- gas-phase reaction ScCl3 → ScCl2 + Cl: PBE0-D3(BJ) Sc-Cl bond length to the leaving ligand in the reactant 2.269 Å, overall Wiberg-Mayer bond order between the leaving ligand and the rest of the complex 0.94, relaxed force constant of the bond that breaks 221 N/m, net Bader charge on the leaving group in the reactant -0.67 e, electronic dissociation energy with fragments kept at their geometries in the reactant 501 kJ/mol